First-principles data

1. MoH(EtCp) adsorbed on Mo(110): rev-vdW-DF2 shortest bond from adsorbate Mo to surface Mo 2.41 Å, shortest bond from adsorbate C to surface Mo 2.14 Å, shortest bond from adsorbate H to surface Mo 1.88 Å, longest C-C bond length within the adsorbate 1.52 Å, Mo-C bond length within the adsorbate 2.46 Å, Mo-H bond length within the adsorbate 1.89 Å